Simulation summary

1. B20 MnSi (P213), (001) surface, 4.4 Å film: LDA γ_surf 2.74 J/m^2
2. rhombohedral ordered In0.5Ga0.5N (R-3m), (010) face, 6.4 Å thick film: PBE γ_surf 1.12 J/m^2
3. monoclinic ScAlO3 (Cm), Ti_Sc (4-fold site), 25% Ti substitution: HSE06 calculated largest eigenvalue gap in the neighborhood of the Fermi level 3.044 eV, calculated occupied-unoccupied gap 2.284 eV, net spin magnetisation per cell 1 Bohr magnetons, maximum site-projected spin moment 0.779 Bohr magnetons
4. orthorhombic ordered Sn0.5Si0.5 (Pmma): PBE mean atomic volume 27.5 Å³ per atom
5. tetragonal W2B (I4/mcm), (101) face, 5.4 Å thick film: r2SCAN N(E) within ~0.2 eV of EF 0.686 states/eV per atom
6. GeO2, film, in (101) orientation,, ~7 Å thick, outermost O replaced by S: PBEsol IP 6.21 eV
7. orthorhombic ordered Ga0.5Al0.5N (C222), N_i^{0}, biaxial ε∥ = -1.5% in (110) ({100} in cubic indices), 32 atoms/cell, μi from the pure elements: PBE (remark: doubtful: it includes the strain energy of another functional's geometry) formation energy E_f 5.87 eV
8. Sn2GeS2Se4, two-dimensional structure: PBE calculated largest eigenvalue gap in the neighborhood of the Fermi level 0.467 eV, calculated occupied-unoccupied gap 0.467 eV